{"compound": "4H-SiC", "system": "As_Si-v_Si complex, 4H polytype, charge -1, spin 1, on the quasi-cubic site of Si and the quasi-cubic site of Si, about C1 symmetry, nucleus: Si with 4 C at 1.83 to 1.90 Å, 4.92 Å from the atom with the most spin", "method": "r2SCAN on HSE06 geometries", "local spin population from Voronoi analysis [electrons]": 0.004}
{"compound": "diamond cubic Si", "system": "In_Si-Sn_Si complex, charge 0, spin 1/2, about C3v symmetry, nucleus: In with 3 Si at 2.51 Å and 1 Sn at 2.80 Å, part of the defect, 2.8 Å from the atom with the most spin", "method": "PBEsol on HSE06 geometries", "local spin population from Voronoi analysis [electrons]": 0.102}
{"compound": "alpha-quartz SiO2", "space_group": "P3221", "system": "Y on Si's site, charge +1, spin 1, about C1 symmetry, nucleus: Si with 4 O at 1.59 to 1.67 Å, 3.94 Å from the atom with the most spin", "method": "PBEsol on HSE06 geometries", "remark": "a lower, rearranged state exists", "local spin population from Voronoi analysis [electrons]": -0.005}
{"compound": "HfZrO4", "space_group": "Pc", "system": "La_Hf defect, polar orthorhombic phase, Hf and Zr in alternate (001) planes, charge +2, spin 3/2, about C1 symmetry, nucleus: La with 8 O at 2.29 to 2.95 Å, part of the defect, 4.66 Å from the atom with the most spin", "method": "PBEsol on HSE06 geometries", "remark": "a lower, rearranged state exists; the defect's images may have set the spin's place", "local spin population from Voronoi analysis [electrons]": 0.051}
{"compound": "bixbyite Y2O3", "system": "v_Y defect, charge +2, spin 3/2, on the Y site with 6 O at a mean 2.28 Å, about C2 symmetry, nucleus: Y with 6 O at 2.18 to 2.62 Å, 4.75 Å from the atom with the most spin, mean of 2 alike", "method": "DD-PBE0 on HSE06 geometries", "remark": "the state is in doubt; the ground state is unsure", "local spin population from Voronoi analysis [electrons]": -0.001}
{"compound": "rutile SnO2", "space_group": "P4_2/mnm", "system": "v_Sn defect, charge -2, spin 1, about Ci symmetry, nucleus: Sn with 6 O at 2.02 to 2.08 Å, 2.07 Å from the atom with the most spin, mean of 2 alike", "method": "r2SCAN on HSE06 geometries", "remark": "this charge is never the stable one", "local spin population from Voronoi analysis [electrons]": -0.007}
{"compound": "monoclinic HfO2", "space_group": "P21/c", "system": "vacancy of O, charge -1, spin 1/2, on the O site with 4 Hf at a mean 2.20 Å, about C1 symmetry, nucleus: Hf with 6 O at 2.09 to 2.21 Å, 3.26 Å from the atom with the most spin", "method": "PBEsol on HSE06 geometries", "local spin population from Voronoi analysis [electrons]": 0.186}
{"compound": "zinc-blende InP", "space_group": "F-43m", "system": "v_P defect, charge +2, spin 1/2, about C3v symmetry, nucleus: P with 4 In at 2.55 to 2.56 Å, 6.27 Å from the atom with the most spin, mean of 6 alike", "method": "r2SCAN on HSE06 geometries", "remark": "this charge is never the stable one", "local spin population from Voronoi analysis [electrons]": 0.004}